1. SnGeO$_4$ in P321, with the lattice vectors of SnSiO$_4$: r2SCAN meta-GGA harmonic mean of the directional hole effective masses 1.538 m_e
2. Fe$_4$O$_3$F$_5$ in Cmcm: r2SCAN meta-GGA highest spin magnetic moment among all atomic sites 4.100 μ_B